| crystal | space group | case | theory | result | lab value |
|---|---|---|---|---|---|
| Nb1 Ru3 | P63/mmc, no. 194 | - | DFT (PBEsol) | density of states N(E) averaged over approximately E_F ± 0.2 eV 1.347 states/eV per atom | - |
| In1 Pd2 Sn1 | P4/mmm, no. 123 | - | N12 | lowest zone-center optical phonon frequency (negative if imaginary) 87.02 cm⁻¹ | - |
| Li2 Mg1 Se4 Sn1 | I-4, no. 82 | - | r2SCAN50 | average volume per atom 25.2 Å3/atom | - |
| fluorite calcium fluoride | - | - | HSE06+BSE | binding energy E_b of the lowest-energy direct exciton 1.317 eV; photon energy of the first optically allowed exciton resonance 8.383 eV; refractive index at 589 nm including excitonic effects 1.573 | exciton binding energy 1 eV (single crystal, from exciton peak to conduction band bottom, spectra accuracy about 0.6 eV, X-ray emission/quantum yield spectra), refractive index 1.433 (fluorite, at 589 nm) |
| HfNbSi2O7 | C2 | - | DFT (r2SCAN) | density of states N(E) averaged over approximately E_F ± 0.4 eV 0.269 states/eV per atom | - |
| TiNiCuZn | F-43m | - | DFT (r2SCAN) | lattice parameter along the a axis 5.875 Å; ρ 7.713 g/cm³; average nearest-neighbor distance 2.544 Å | - |
| Cu1 Pd1 Rh1 Zr1 | Pmmm, no. 47 | - | PET-OMAD-S (machine-learned potential) | average volume per atom 14.7 Å3/atom | - |
| As1 B3 P1 Sb1 | P3m1, no. 156 | - | N12 | electron effective mass m* 0.32 mₑ | - |
| Ca1 Mo2 O4 | I41/amd, no. 141 | - | hybrid DFT (HSE06) | average volume per atom 12.1 Å3/atom | - |
| BaPdP | P63/mmc | on the lattice of BaCuP | DFT (PBEsol) | phonon resistivity ρ_ph perpendicular to c at room temperature 23.70 micro-ohm cm; electron-phonon coupling strength λ 0.545; electron mean free path λ (300 K) 4.658 nm | - |
| RbLaIn2Cl6 | R3 | - | hybrid DFT (HSE06) | enthalpy of formation -1.81 eV per atom | - |
| Mo6 Ta1 | R-3m, no. 166 | +2% (0001) biaxial strain, out-of-plane dimension fixed | DFT (r2SCAN) | lowest zone-center optical phonon frequency (negative if imaginary) 151.5 cm⁻¹ | - |
| B6 Nb1 Zr2 | P6/mmm, no. 191 | - | DFT (PBEsol) | density of states N(E) averaged over approximately E_F ± 0.2 eV 0.209 states/eV per atom; arithmetic mean of the Voigt and Reuss shear moduli 227.9 GPa; Young's modulus E in the Hill approximation 532.0 GPa; C11 585.3 GPa; C12 78.89 GPa; C13 160.0 GPa | - |
| Ir1 Ru1 Sc3 Tl1 | I4/mmm, no. 139 | - | PBEsol+DMFT | maximum long-time d-shell magnetic moment in the paramagnetic phase 0.074 Bohr magnetons; largest instantaneous d-shell magnetic moment 1.444 Bohr magnetons; mass enhancement m*/m 1.028 | - |
| O2 S1 Se1 Sn1 Sr2 | Cm, no. 8 | -1% equibiaxial strain in (100) | DFT (r2SCAN) | ε(0) 16.0 | - |
| ordered In0.5Ga0.5As0.25Sb0.75 | Pmm2, no. 25 | -1% equibiaxial strain in (100) | SevenNet-0 (machine-learned potential) | lowest zone-center optical phonon frequency (negative if imaginary) 39.73 cm⁻¹ | - |